W(110) + 0.5 ML O (2×1, 3-fold hollow) + 14.2 F(ads) per nm², removal of one surface atom as WO2F2(g), A = 1.13 nm² per surface cell
functional: rev-vdW-DF2//r2SCAN+rVV10
remark: not checked against measurements; a rebuilt layer, which a real surface needn't reach; an upper bound
energy of removal at the most favourable site found, using surface ligands where any are needed: 1.83 eV

diamond(100)-(2×1), with one H on each dimer atom, after adsorbing 7.9 O per nm², removal of one surface atom as CO2(g), 1.01 nm² cell
functional: HSE06//r2SCAN+rVV10
remark: not checked against measurements; an upper bound
energy of removal at the most favourable site found, using surface ligands where any are needed: 2.61 eV

F adsorbed on clean InP(110), coverage 20.4 nm⁻², removal of one surface atom as InF3(g), A = 1.47 nm² per surface cell
functional: rev-vdW-DF2//r2SCAN+rVV10
remark: not checked against measurements; a rebuilt layer, which a real surface needn't reach; an upper bound
energy of removal at the most favourable site found, using surface ligands where any are needed: 3.22 eV

O/Ag(100) with 24.1 O atoms nm⁻² adsorbed on the originally clean surface, removal of one surface atom as Ag(g), A = 1.33 nm² per surface cell
functional: RPBE//r2SCAN+rVV10
remark: not checked against measurements; a rebuilt layer, which a real surface needn't reach; an upper bound; the slab may be too thin
energy of removal at the most favourable site found, using surface ligands where any are needed: 1.91 eV

TiO2-ended tetragonal SrTiO3(001) after HCl adsorption at 14.9 per nm² on the bare surface, removal of one surface atom as SrCl2(g), A = 1.21 nm² per surface cell
functional: rev-vdW-DF2//r2SCAN+rVV10
remark: not checked against measurements; a rebuilt layer, which a real surface needn't reach; an upper bound
energy of removal at the most favourable site found, using surface ligands where any are needed: 4.26 eV

initially bare hexagonal La2O3(0001), after adsorbing 5.8 HF per nm², removal of one surface atom as LaF3(g), 1.20 nm² cell
functional: HSE06//r2SCAN+rVV10
remark: not checked against measurements; a rebuilt layer, which a real surface needn't reach; an upper bound
energy of removal at the most favourable site found, using surface ligands where any are needed: 6.97 eV

partially F-substituted Ge(100)-(2×1):H (one H per dimer atom, 4.7 H nm⁻² exchanged for F), removal of one surface atom as GeF4(g), A = 1.28 nm² per surface cell
functional: HSE06//r2SCAN+rVV10
remark: not checked against measurements; an upper bound
energy of removal at the most favourable site found, using surface ligands where any are needed: 3.49 eV

initially bare m-WO3(001) after adsorption of 3.7 HCl/nm², removal of one surface atom as WO2Cl2(g), A = 1.08 nm² per surface cell
functional: rev-vdW-DF2//r2SCAN+rVV10
remark: not checked against measurements; an upper bound
energy of removal at the most favourable site found, using surface ligands where any are needed: 3.47 eV

initially bare Ir(111), after adsorbing 11.8 H per nm², removal of one surface atom as IrH(g), 0.76 nm² cell
functional: rev-vdW-DF2//r2SCAN+rVV10
remark: not checked against measurements; an upper bound
energy of removal at the most favourable site found, using surface ligands where any are needed: 8.09 eV

initially bare GaAs(110), after adsorbing 8.9 F per nm², removal of one surface atom as GaF3(g), 1.35 nm² cell
functional: r2SCAN+rVV10
remark: not checked against measurements; a rebuilt layer, which a real surface needn't reach; an upper bound
energy of removal at the most favourable site found, using surface ligands where any are needed: 2.71 eV

partially F-substituted Si(100)-(2×1):Br (one Br per dimer atom, 3.4 Br nm⁻² exchanged for F), removal of one surface atom as SiF4(g), A = 1.18 nm² per surface cell
functional: RPBE//r2SCAN+rVV10
remark: not checked against measurements; an upper bound
energy of removal at the most favourable site found, using surface ligands where any are needed: 3.91 eV

hydroxylated MgO(111) (13.1 bridging OH/nm²) after OH → Cl exchange at 9.8 sites per nm², removal of one surface atom as MgCl2(g), A = 0.92 nm² per surface cell
functional: r2SCAN+rVV10
remark: not checked against measurements; a rebuilt layer, which a real surface needn't reach; an upper bound
energy of removal at the most favourable site found, using surface ligands where any are needed: 3.42 eV